{"compound": "amorphous Al2O3 with 7.2 OH/nm²", "system": "reaction O-H* + Mo(MeCp)(CO)2(NO) → O-Mo(CO)2(NO)* + MeCpH (Mo(MeCp)(CO)2(NO) = dicarbonyl(methylcyclopentadienyl)(nitrosyl)molybdenum) at a full inhibitor layer of acetic acid (bound by AcOH + OH* → C2H3O2* + H2O; 5.4 per nm²), 1.11 nm² surface unit cell, gas-phase pressure of 10 Pa", "method": "transition-state theory on rev-vdW-DF2//r²SCAN+rVV10", "remark": "not checked against measurements; one patch of a glass that a learned potential made; the reference layer relaxed to a lower form; the slab has a lower form; with estimated vibrations", "log10 of the rate constant of the reaction from the adsorbed state in s⁻¹ (250 °C)": -17.0}
{"compound": "bare Ru(0001) surface", "system": "reaction Ru(tmm)(CO)3 → C7H5O3Ru* + H* (by C-H scission; Ru(tmm)(CO)3 = tricarbonyl(trimethylenemethane)ruthenium) at a full inhibitor layer of hexanethiol (bound by HexSH → C6H13S* + ½ H2; 5.7 per nm²), less one molecule per cell,, 1.57 nm² surface unit cell, gas-phase pressure of 10 Pa", "method": "transition-state theory on rev-vdW-DF2//r²SCAN+rVV10", "remark": "not checked against measurements; with estimated vibrations", "log10 of the rate constant of the reaction from the adsorbed state in s⁻¹ (250 °C)": -1.1}
{"compound": "SiO2 (amorphous, dried, strained exposed Si, 1.4 free OH/nm²)", "system": "reaction Hf(NMe2)4 → HfC4H12N2* + C2H6N* + C2H6N* (Hf(NMe2)4 = tetrakis(dimethylamido)hafnium) at a full inhibitor layer of butanethiol (bound by BuSH → C4H9S* + H*; 0.7 per nm²), 1.45 nm² surface unit cell, gas-phase pressure of 10 Pa", "method": "transition-state theory on optB88-vdW//r²SCAN+rVV10", "remark": "not checked against measurements; an unconfirmed saddle; one patch of a glass that a learned potential made; the slab has a lower form; with estimated vibrations", "log10 of the rate constant of the reaction from the adsorbed state in s⁻¹ (250 °C)": 3.2}
{"compound": "amorphous TiO2 with 4.1 OH/nm²", "system": "reaction Ru(C6H6)(chd) → Ru(C6H6)* + chd (Ru(C6H6)(chd) = (benzene)(1,3-cyclohexadiene)ruthenium), 1.46 nm² surface unit cell, gas-phase pressure of 10 Pa", "method": "transition-state theory on rev-vdW-DF2//r²SCAN+rVV10", "remark": "this method missed its lab check on sticking probabilities; a higher saddle may lie on the way; a lower path may exist; an upper limit; its electronic state is in doubt; one patch of a glass that a learned potential made; with estimated vibrations", "log10 of the rate constant of the reaction from the adsorbed state in s⁻¹ (250 °C)": 1.5}
{"compound": "bare W(110) surface", "system": "reaction Hf(NMe2)4 → Hf(NMe2)3* + NMe2* (Hf(NMe2)4 = tetrakis(dimethylamido)hafnium) at a full inhibitor layer of iodoethane (bound by EtI → C2H4* + I* + ½ H2; 2.7 per nm²), less one molecule per cell,, 1.48 nm² surface unit cell, gas-phase pressure of 10 Pa", "method": "transition-state theory on optB88-vdW//r²SCAN+rVV10", "remark": "not checked against measurements; from a constrained structure, not a true saddle; the inhibitors move aside, over an unknown barrier; the reference layer relaxed to a lower form; with estimated vibrations", "log10 of the rate constant of the reaction from the adsorbed state in s⁻¹ (250 °C)": -0.7}
{"compound": "amorphous HfO2 with 6.7 OH/nm²", "system": "reaction O-H* + HfCp2Me2 → O-Hf(C5H5)Me2* + CpH (HfCp2Me2 = bis(cyclopentadienyl)dimethylhafnium) at a full inhibitor layer of aniline (bound by aniline + OH* → C6H6N* + H2O; 4.2 per nm²), 1.19 nm² surface unit cell, gas-phase pressure of 10 Pa", "method": "transition-state theory on optB88-vdW//r²SCAN+rVV10", "remark": "not checked against measurements; from a constrained structure, not a true saddle; one patch of a glass that a learned potential made; with estimated vibrations", "log10 of the rate constant of the reaction from the adsorbed state in s⁻¹ (250 °C)": -45.4}
{"compound": "a-Si3N4 with 4.3 NH2/nm² and 4.3 NH/nm²", "system": "reaction RuCpEt(CO)2 → Ru(C5H5)Et(CO)* + CO (RuCpEt(CO)2 = dicarbonyl(cyclopentadienyl)(ethyl)ruthenium), 1.16 nm² surface unit cell, gas-phase pressure of 10 Pa", "method": "transition-state theory on rev-vdW-DF2//r²SCAN+rVV10", "remark": "this method missed its lab check on sticking probabilities; an approximate top, which may be no true saddle; its edge-sharing tetrahedra may be unusually reactive; one patch of a glass that a learned potential made; the slab has a lower form; with estimated vibrations", "log10 of the rate constant of the reaction from the adsorbed state in s⁻¹ (250 °C)": -7.1}
{"compound": "bare Mo(110) surface", "system": "reaction Mo(CO)6 → Mo(CO)5* + CO* at a full inhibitor layer of pivalic acid (bound by tBuCOOH → C5H9O* + O* + ½ H2; 2.6 per nm²), 1.54 nm² surface unit cell, gas-phase pressure of 10 Pa", "method": "transition-state theory on optB88-vdW//r²SCAN+rVV10", "remark": "not checked against measurements; with estimated vibrations", "log10 of the rate constant of the reaction from the adsorbed state in s⁻¹ (250 °C)": -15.9}
{"compound": "hydroxylated m-ZrO2(-111) with 4.5 bridging OH/nm²", "system": "reaction Ru(tmm)(CO)3 → Ru(tmm)(CO)2* + CO (Ru(tmm)(CO)3 = tricarbonyl(trimethylenemethane)ruthenium) at a full inhibitor layer of trimethoxy(propyl)silane (bound by Si(nPr)(OMe)3 + H* → SiC5H13O2* + CH4O; 2.3 per nm²), 1.33 nm² surface unit cell, gas-phase pressure of 10 Pa", "method": "transition-state theory on ωB97M-V//r²SCAN+rVV10", "remark": "not checked against measurements; from a constrained structure, not a true saddle; with estimated vibrations", "log10 of the rate constant of the reaction from the adsorbed state in s⁻¹ (250 °C)": -40.2}
{"compound": "pristine TiN(100)", "system": "reaction Mo(NMe2)4 → C8H23MoN4* + H* (by C-H scission, on the surface's metal atoms; Mo(NMe2)4 = tetrakis(dimethylamido)molybdenum), 1.16 nm² surface unit cell, gas-phase pressure of 10 Pa", "method": "transition-state theory on rev-vdW-DF2//r²SCAN+rVV10", "remark": "this method missed its lab check on sticking probabilities; crowded by its periodic images; the path was followed in a higher electronic state", "log10 of the rate constant of the reaction from the adsorbed state in s⁻¹ (250 °C)": 12.0, "log10 of the reaction probability per collision (250 °C)": 0.0}
{"compound": "wurtzite CoO(0001) with 5.7 bridging OH per nm² (a model of cobalt's native oxide)", "system": "reaction [C5H7O2]* + Hf(NMe2)4 → NMe2* + [C5H7O2]Hf(NMe2)3* (Hf(NMe2)4 = tetrakis(dimethylamido)hafnium) at a full inhibitor layer of acetylacetone (enol) (bound by Hacac + OH* → C5H7O2* + H2O; 2.8 per nm²), 1.40 nm² cell, gas at 10 Pa", "method": "transition-state theory on HSE06-D3(BJ)//r²SCAN+rVV10", "remark": "not checked against measurements; a higher saddle may lie on the way; an unconfirmed saddle; other bonds change too; with estimated vibrations", "log10 of the rate constant of the reaction from the adsorbed state in s⁻¹ (250 °C)": -23.2}
{"compound": "bare Co(0001)", "system": "reaction Mo(MeCp)(CO)2(NO) → Mo(MeCp)(CO)(NO)* + CO* (Mo(MeCp)(CO)2(NO) = dicarbonyl(methylcyclopentadienyl)(nitrosyl)molybdenum), 0.84 nm² cell, gas at 10 Pa", "method": "transition-state theory on optB88-vdW//r²SCAN+rVV10", "remark": "r2SCAN+rVV10 missed its lab check on sticking probabilities; a higher saddle may lie on the way", "log10 of the rate constant of the reaction from the adsorbed state in s⁻¹ (250 °C)": 10.2}
{"compound": "bare Cu(111) surface", "system": "reaction [C4H9S]* + Hf(NO3)4 → NO3* + [C4H9S]Hf(NO3)3 at a full inhibitor layer of butanethiol (bound by BuSH → C4H9S* + ½ H2; 6.1 per nm²), 1.48 nm² surface unit cell, gas-phase pressure of 10 Pa", "method": "transition-state theory on rev-vdW-DF2//r²SCAN+rVV10", "remark": "not checked against measurements; a surface atom is drawn up, over an unknown barrier; an inhibitor lifts off the surface, over an unknown barrier; from a constrained structure, not a true saddle; includes a rearrangement of the surface; the top may be a constrained point on the way into the layer; with estimated vibrations", "log10 of the rate constant of the reaction from the adsorbed state in s⁻¹ (250 °C)": -14.6}
{"compound": "Si(110), with one H on each top Si atom", "system": "reaction Si-H* + SiCl4 → Si-SiCl3* + HCl, 1.25 nm² cell, gas at 10 Pa", "method": "transition-state theory on HSE06-D3(BJ)//r²SCAN+rVV10", "remark": "r2SCAN+rVV10 missed its lab check on sticking probabilities; with estimated vibrations", "log10 of the rate constant of the reaction from the adsorbed state in s⁻¹ (250 °C)": -14.3}
{"compound": "amorphous Ta2O5 with 4.7 OH/nm²", "system": "reaction [C5H7O2]* + Ru(tmm)(CO)3 → [C5H7O2]Ru(tmm)(CO)2* + CO (Ru(tmm)(CO)3 = tricarbonyl(trimethylenemethane)ruthenium) at a full inhibitor layer of acetylacetone (enol) (bound by Hacac + OH* → C5H7O2* + H2O; 3.1 per nm²), less one molecule per cell,, 1.27 nm² surface unit cell, gas-phase pressure of 10 Pa", "method": "transition-state theory on ωB97M-V//r²SCAN+rVV10", "remark": "not checked against measurements; one patch of a glass that a learned potential made; the slab has a lower form; with estimated vibrations", "log10 of the rate constant of the reaction from the adsorbed state in s⁻¹ (250 °C)": -1.6}
{"compound": "bare C54-TiSi2(001)", "system": "reaction [C4H9S]* + Hf(NMe2)4 → NMe2* + [C4H9S]Hf(NMe2)3 (Hf(NMe2)4 = tetrakis(dimethylamido)hafnium) at a full inhibitor layer of butanethiol (bound by BuSH → C4H9S* + H*; 5.1 per nm²), 1.57 nm² cell, gas at 10 Pa", "method": "transition-state theory on rev-vdW-DF2//r²SCAN+rVV10", "remark": "not checked against measurements; from a constrained structure, not a true saddle; the slab has a lower form; with estimated vibrations", "log10 of the rate constant of the reaction from the adsorbed state in s⁻¹ (250 °C)": -37.0}